Computed values

[PBE] TiWN2 (space group #187), in the unit cell of HfWN2: electronic density of states near the Fermi level (within about 0.2 eV) = 0.140 states/eV per atom
[rSCAN] cubic LuCu5: electronic density of states near the Fermi level (within about 0.2 eV) = 0.529 states/eV per atom
[SCAN] PtPb4 (space group #125): electronic density of states near the Fermi level (within about 0.2 eV) = 0.454 states/eV per atom
[PW91] Heusler TiFe2Sn (space group Fm-3m), -1.5% biaxial strain in the (001) plane (remark: doubtful): electronic density of states near the Fermi level (within about 0.2 eV) = 0.125 states/eV per atom
[PW91] SnB2CGe (space group #46), P = 9 GPa (remark: doubtful: this method may have relaxed the cell to another structure than the given one): electronic density of states near the Fermi level (within about 0.2 eV) = 0.263 states/eV per atom
[r²SCAN] IrCu (space group #187): electronic density of states near the Fermi level (within about 0.2 eV) = 1.100 states/eV per atom, ⟨vF⟩ = 3.180 10⁵ m/s
[PBE+D3(BJ)] AuMg3 (space group #194) (remark: doubtful): electronic density of states near the Fermi level (within about 0.2 eV) = 0.298 states/eV per atom
[revPBE] fcc gold, +1.6% biaxial strain parallel to (001), zero out-of-plane strain: electronic density of states near the Fermi level (within about 0.2 eV) = 0.293 states/eV per atom, ⟨vF⟩ = 13.47 10⁵ m/s, elastic strain energy = 8.380 meV per atom, avg. in-plane stress (+ = tension) = 4.316 GPa
[MS2] TaMoSi2 (space group #166): electronic density of states near the Fermi level (within about 0.2 eV) = 0.876 states/eV per atom, ⟨vF⟩ = 3.757 10⁵ m/s
[PBE] Cu2In5 (space group #139), P = 6 GPa: electronic density of states near the Fermi level (within about 0.2 eV) = 0.418 states/eV per atom
[r2SCAN+rVV10] CuGe2TiO5 (space group #156), in the unit cell of CuGe2SnO5: electronic density of states near the Fermi level (within about 0.2 eV) = 0.335 states/eV per atom
[r²SCAN] Cd2Ge2S3Te (space group #47): electronic density of states near the Fermi level (within about 0.2 eV) = 0.099 states/eV per atom
[LAK] NiAs-type palladium antimonide: electronic density of states near the Fermi level (within about 0.2 eV) = 0.434 states/eV per atom
[LDA] Hf2Au (space group #139), +4.5% biaxial strain parallel to (001), zero out-of-plane strain: electronic density of states near the Fermi level (within about 0.2 eV) = 0.471 states/eV per atom, ⟨vF⟩ = 3.935 10⁵ m/s
[LDA] VAsCl, atomically thin sheet (remark: doubtful): electronic density of states near the Fermi level (within about 0.2 eV) = 0.888 states/eV per atom, DOS spin polarization near EF = -25.01 %
[SCAN] Cu (space group Fm-3m): electronic density of states near the Fermi level (within about 0.2 eV) = 0.284 states/eV per atom, ⟨vF⟩ = 11.45 10⁵ m/s
[PBE] zinc-blende tantalum carbide: electronic density of states near the Fermi level (within about 0.2 eV) = 0.352 states/eV per atom, ⟨vF⟩ = 7.054 10⁵ m/s
[PBE] Zr6FeTe2 (space group #189), ε_biax = -3% in the (0001) plane: electronic density of states near the Fermi level (within about 0.2 eV) = 1.058 states/eV per atom, elastic strain energy = 24.86 meV per atom, avg. in-plane stress (+ = tension) = -5.912 GPa
[PBEsol] RuPdNiSi6 (space group Imm2): electronic density of states near the Fermi level (within about 0.2 eV) = 0.233 states/eV per atom
[r²SCAN] LaAgZn (space group P-6m2), on the lattice of LaAgCu: electronic density of states near the Fermi level (within about 0.2 eV) = 0.818 states/eV per atom, ⟨vF⟩ = 4.144 10⁵ m/s
[LDA (VWN)] orthorhombic nickel germanide (space group #62), [100] axis strained uniaxially by +1.6%: electronic density of states near the Fermi level (within about 0.2 eV) = 0.303 states/eV per atom
[LDA] HfSi3C2Ge2 (space group #156): electronic density of states near the Fermi level (within about 0.2 eV) = 0.347 states/eV per atom
[PBEsol] GaSbP2 (space group #115), in the unit cell of GaAlP2: electronic density of states near the Fermi level (within about 0.2 eV) = 0.588 states/eV per atom, ⟨vF⟩ = 6.054 10⁵ m/s
[LDA] MnFeNi6 (space group #123), [001] axis strained uniaxially by +1%: electronic density of states near the Fermi level (within about 0.2 eV) = 0.917 states/eV per atom, DOS spin polarization near EF = -11.77 %, maximum local spin moment = 2.950 μB, elastic strain energy = 0.623 meV per atom, uniaxial stress (tension positive) = 1.945 GPa